Simulation summary

formula  space group  case  functional  remark  result
tetragonal Ga4CuPt  P4/mmm  -  SOGGA  -  density of states within about 0.2 eV of the Fermi energy 0.312 states/eV per atom
cubic PtCo3N  Pm-3m  +2% biaxial strain in the (001) plane  LDA  -  density of states within about 0.2 eV of the Fermi energy 1.089 states/eV per atom; spin polarization P close to the Fermi level -71.59 %; max. atomic spin moment ms 1.512 μ_B
YGe3  Cmcm  -  WC  -  density of states within about 0.2 eV of the Fermi energy 0.311 states/eV per atom
orthorhombic NiV2  Fmmm  -  LDA  -  density of states within about 0.2 eV of the Fermi energy 0.997 states/eV per atom; Fermi velocity averaged over the Fermi surface 3.350 10⁵ m/s
δ-SnAu  -  -  HSE12s  -  density of states within about 0.2 eV of the Fermi energy 0.307 states/eV per atom; Fermi velocity averaged over the Fermi surface 12.63 10⁵ m/s
rhombohedral AlGaBa2  R3m  +4.5% biaxial strain in the (0001) plane, other dimensions held  r²SCAN  -  density of states within about 0.2 eV of the Fermi energy 0.537 states/eV per atom; Fermi velocity averaged over the Fermi surface 2.552 10⁵ m/s; E_strain 31.99 meV atom⁻¹; mean biaxial stress (tension positive) 2.502 GPa
InGa2Sn  Fm-3m  -  MS-PBEl  doubtful  density of states within about 0.2 eV of the Fermi energy 0.380 states/eV per atom
cubic Ir2LaCa  Fm-3m  -  r²SCAN  -  density of states within about 0.2 eV of the Fermi energy 0.517 states/eV per atom; Fermi velocity averaged over the Fermi surface 7.052 10⁵ m/s; direction-averaged Drude plasma frequency 6.059 eV; ρ × λ (directional average) 10.58 10⁻¹⁶ Ω m²
Mo2Ru4IrAl  R-3m  -  r²SCAN+SOC  -  density of states within about 0.2 eV of the Fermi energy 0.256 states/eV per atom
hexagonal Al2Ni3Ca  P6/mmm  at 2 GPa  LAK  doubtful  density of states within about 0.2 eV of the Fermi energy 0.382 states/eV per atom
tetragonal ZnCoRhV  I-4m2  at 20 GPa  LDA  -  density of states within about 0.2 eV of the Fermi energy 0.491 states/eV per atom; Fermi velocity averaged over the Fermi surface 3.875 10⁵ m/s
bcc molybdenum  -  +1.5% uniaxial strain along [001]  HSE06  -  density of states within about 0.2 eV of the Fermi energy 0.446 states/eV per atom; Fermi velocity averaged over the Fermi surface 9.568 10⁵ m/s
orthorhombic GaAu3Ca2  Pmm2  -  r²SCAN+rVV10  doubtful  density of states within about 0.2 eV of the Fermi energy 0.457 states/eV per atom
tetragonal Sn4Te5  I4/m  -  mBEEF  -  density of states within about 0.2 eV of the Fermi energy 0.601 states/eV per atom
Ti4BN3  Pm-3m  on the lattice of Hf4BN3  PBEsol  -  density of states within about 0.2 eV of the Fermi energy 0.462 states/eV per atom
tetragonal BiZn4CsAs2  P4/mmm  -1% uniaxial strain along [001]  r²SCAN  -  density of states within about 0.2 eV of the Fermi energy 0.067 states/eV per atom; E_strain 0.325 meV atom⁻¹; tension-positive uniaxial stress -0.427 GPa
trigonal Al3CuNiPt  P3m1  -2.4% uniaxial strain along [1-100]  r²SCAN+rVV10  -  density of states within about 0.2 eV of the Fermi energy 0.243 states/eV per atom; tension-positive uniaxial stress -4.620 GPa
orthorhombic PtPdMg2Sr2Si4  C222  +2.25% biaxial strain in the (100) plane  PBEsol  -  density of states within about 0.2 eV of the Fermi energy 0.326 states/eV per atom; E_strain 10.25 meV atom⁻¹; mean biaxial stress (tension positive) 3.756 GPa
orthorhombic NiCoB2  Amm2  -  r²SCAN+rVV10  -  density of states within about 0.2 eV of the Fermi energy 0.480 states/eV per atom; Fermi velocity averaged over the Fermi surface 3.528 10⁵ m/s; direction-averaged Drude plasma frequency 5.024 eV; ρ × λ (directional average) 7.982 10⁻¹⁶ Ω m²
InTiGa2  P4/mmm  -  MS-B86bl  -  density of states within about 0.2 eV of the Fermi energy 0.573 states/eV per atom; Fermi velocity averaged over the Fermi surface 5.422 10⁵ m/s
ScCo4Zn  F-43m  +4.5% uniaxial strain along [111], other dimensions held  r²SCAN+rVV10  -  density of states within about 0.2 eV of the Fermi energy 0.910 states/eV per atom; spin polarization P close to the Fermi level -48.43 %; max. atomic spin moment ms 1.798 μ_B; E_strain 16.63 meV atom⁻¹; tension-positive uniaxial stress 8.974 GPa
LuTi2Ga4  I4/mmm  +1.2% uniaxial strain along [001]  PBEsol  -  density of states within about 0.2 eV of the Fermi energy 0.794 states/eV per atom; E_strain 1.122 meV atom⁻¹; tension-positive uniaxial stress 1.719 GPa
trigonal Sc3GeTe2  P-3m1  on the lattice of Y3GeTe2  r²SCAN  -  density of states within about 0.2 eV of the Fermi energy 0.596 states/eV per atom; direction-averaged Drude plasma frequency 2.799 eV; in-plane Drude plasma frequency 2.916 eV; intraband plasma energy for polarisation parallel to the c axis 2.548 eV; ρ × λ (directional average) 24.97 10⁻¹⁶ Ω m²; ρλ figure of merit for basal-plane transport 23.35 10⁻¹⁶ Ω m²
tetragonal MoZrN  P4/nmm  -0.5% uniaxial strain along [110]  r²SCAN  -  density of states within about 0.2 eV of the Fermi energy 0.398 states/eV per atom; direction-averaged Drude plasma frequency 4.972 eV; ρ × λ (directional average) 12.59 10⁻¹⁶ Ω m²; E_strain 0.438 meV atom⁻¹; tension-positive uniaxial stress -2.095 GPa